Computed values

r2SCAN+rVV10 gives ZrTi₂O (Cmmm) a shear modulus of 100 GPa and a Young's modulus of 247 GPa. r2SCAN gives Ba₄SrO₅ (I4/m) an electrons' distance to the next band at their edge of 0.88 eV, a holes' least distance to the next band, among the states near their edge of 0.06 eV, a hole mass in the lightest direction of 0.39 mₑ, a hole mass in the heaviest direction of 6.45 mₑ, a distance from the holes' edge to the other spin's of 0.00 eV and a holes' distance to the next band at their edge of 0.25 eV. r2SCAN predicts that the Ta₄CN₃ (112̄0) surface (P6̄m2) has a surface energy of 2.95 J/m2. Boltzmann equation in r2SCAN+U gives Li₄Fe₂Cr₃V₃O₁₆ (Cm) a share of the lattice thermal conductivity that is tunnelling between modes at 300 K by the Boltzmann equation in r2SCAN+U of 20.58 % and a mean width of the phonons, as a share of their frequency, at 300 K by the Boltzmann equation in r2SCAN+U of 2.77 %. r2SCAN+rVV10 predicts that AcAs (Fm-3m) has a density of 7.59 g/cm³, an energy above competing phases of -429 meV/atom and a cohesive energy of 5.23 eV/atom. HSE06 gives Zn₂ZrMo₄N₈ (P2/c) a theoretical least direct gap of 1.67 eV. strained cells' stresses (r2SCAN) gives CsGaP₂ (P2₁) (temperature: 900, bands: hse06, carriers: holes, doping: 19) a longitudinal modulus, as AMSET was given it of 63 GPa. HSE06 predicts that CaDy₂Ta₂WN₆ (Pnma) (remark: 4f levels left out) has a theoretical band gap of 0.00 eV. strained cells' levels (r2SCAN, without spin-orbit coupling) gives Sn₂GeTe₃ (P3m1) (temperature: 600, bands: hse06, carriers: electrons, doping: 19) an electrons' deformation potential of 3.0 eV. r2SCAN predicts that YSi₃O (P3̄m1) has a shear modulus of 64 GPa and a Young's modulus of 158 GPa. r2SCAN+rVV10 gives the chalcopyrite CuBSe₂ (110) surface (I4̄2d) a surface energy of 0.46 J/m2. r2SCAN+U gives Nb5V4O12 (Pm) a shear modulus of 86 GPa and a Young's modulus of 214 GPa.